Simulation summary

- Ru(0001) with 1 ML of H in fcc hollow sites, reaction HfCl4 → HfCl3* + Cl*, cell footprint 1.01 nm²: r2SCAN+rVV10 (remark: not checked against measurements) reaction energy to the adsorbed products relative to the separated reactants (annealed surface) -0.26 eV
- gaseous B(OEt), name: ethoxoboron: ωB97M-V//ωB97X-D3(BJ) spin multiplicity of the ground state 1
- gas-phase dissociative electron attachment e⁻ + SiCl3(NMe2) → SiCl2(NMe2) + Cl⁻: PBE0-D3(BJ)//ωB97X-D3(BJ) (remark: not checked against measurements) reaction threshold energy from thermochemistry at 0 K 1.09 eV
- polar orthorhombic (Pca21) Hf0.5Zr0.5O2 with Mg on 3.12% of the cation sites and compensating vacancies on 1.56% of the O sites, (001) film at +2% biaxial strain, one quasi-random Zr16Hf15MgO63 cell, uniform polarization reversal with oxygen crossing the cation planes, through Pbcm: DFT (PBEsol) (remark: the same calculation in r2SCAN+rVV10 missed its lab check; real films switch at far lower fields) forward-switching intrinsic Ec, from the steepest gradient of the energy–polarization path 15.4 MV/cm, Ec,int from the path's maximum slope, backward direction 15.4 MV/cm
- gas-phase dissociation Ta(OMe)4 → Ta(OMe)3 + OCH3: ωB97M-V//ωB97X-D3(BJ) (remark: not checked against measurements) bond dissociation energy D_0 3.72 eV
- gas-phase dissociative attachment (e + Cd(OH)2 → OH⁻ + Cd(OH)): ωB97M-V//ωB97X-D3(BJ) (remark: not checked against measurements) reaction threshold energy from thermochemistry at 0 K 1.82 eV
- reaction Al(MeCp)I* → Al(MeCp)* + I* on Al/Sc-terminated Al3Sc(111): RPBE//rev-vdW-DF2 (remark: this method puts whole depositions too far uphill; an adsorbate has partly split) reaction energy with each species adsorbed separately -0.42 eV
- hydroxylated α-Al2O3(0001), with 15.3 bridging OH per nm², surface O atom (bonded to 2 Al, and to Zr of the adsorbate; accepting an H bond from O; level with the adsorbate-free surface's top heavy atom) beside the adsorbed product of the step O-H* + ZrCl4 → O-ZrCl3* + HCl, coverage 0.73 per nm²: r2SCAN on r2SCAN+rVV10 geometries (remark: the product may have lower forms) Bader atomic charge q(O) in the electronic ground state -1.45 e, final-state Bader charge of O, including the core-hole charge -0.87 e
- CoAl (cobalt aluminide) (Pm-3m), sulfur trapped by the aluminum vacancy, 8 Co and 6 Al around the S atom, energy to form the vacancy counted, S2 gas as the S source, removed Al placed in a pure Al reservoir: RPBE on rescaled r2SCAN geometries (remark: not checked against measurements; run without spin, though r2SCAN would give the crystal moments) solution energy E_sol excluding zero-point energy 2.51 eV, ZPE-corrected solution energy (ZPE from r2SCAN) 2.53 eV
- interstitial hydrogen in amorphous gallium zinc oxide (Ga:Zn = 1:5): HSE06 (relaxed in HSE06) (remark: a learned potential made the glass; not checked against measurements; the RPA puts such levels lower in energy) σ[ε(+1/-1)] across samples (lowest-energy site for each q, only the hydride for q = -1) 0.16 eV
- amorphous oxide with a metal composition of In:Ga:Zn = 2:1:1, In atom (bonded to 5 O; 3.79 Å from the defect) at interstitial H (charge -1; as a hydroxyl; nearest metals Ga at 2.4 Å, In at 2.7 Å, In at 2.7 Å, In at 2.8 Å and In at 2.8 Å): HSE06 on r2SCAN geometries (remark: such values missed their lab check, which had only other elements; a learned potential made the glass; metals trap two of the electrons, and in HSE06 such forms are almost never as stable as charge +1) C_Q(¹¹⁵In) 261 MHz
- Langmuir–Hinshelwood step RhCl(PF3)2(a) + Al(a) → Rh(PF3)2(a) + AlCl(a) on the Al/Rh-terminated (110) face of RhAl: r2SCAN+rVV10//rev-vdW-DF2 (remark: the same calculation in rev-vdW-DF2 missed its lab check) activation barrier with respect to the separately adsorbed reactants 0.24 eV
- WC (P-6m2), randomly placed Si atoms on W sites, 5.9 per 100 lattice sites, or 12% of the W sites: DFT (PBEsol) (remark: some light atoms bonded to each other) g(EF), electronic density of states per atom at the Fermi level 0.23 states/(eV atom)
- isolated neutral Ti–Te atom pair, lowest state found, head-on (180° c.m. scattering), c.m. energies: scalar-relativistic MP2 (remark: not checked against measurements; less sure, as one determinant describes the pair poorly) classical turning point at 30 eV 1.430 Å
- bixbyite In2O3 (Ia-3), Si on In's site next to interstitial O, in its lowest form at each charge: HSE06 hybrid DFT (remark: the supercell may bias an open shell's anisotropy; not checked against measurements) lowest principal elastic dipole moment at charge +2 and EF = Ev (positive sign: defect expands the lattice) -9.5 eV, median eigenvalue of Pij for q = +2 and EF = Ev (positive = lattice expansion) -3.0 eV, largest principal value of the elastic dipole tensor in charge state +2 with the Fermi level at the VBM (positive for lattice expansion) 5.0 eV
- rutile-phase TiO2 containing 1 Al and 1 Sb in place of Ti atoms per 8 formula units, most stable configuration found, fully relaxed cell, orthorhombic Imm2, parent rutile axes with a ≤ b: DFT-LDA (remark: not checked against measurements; functionals disagree on whether it's polar; undoped rutile TiO2 comes out much too soft; includes local shifts around the defects) average a-axis polar displacement of titanium atoms 0.000 Å, site-averaged Ti polar displacement δb 0.000 Å, c component of the average Ti polar displacement 0.044 Å, ionic polarisation using formal charges 5.8 μC/cm²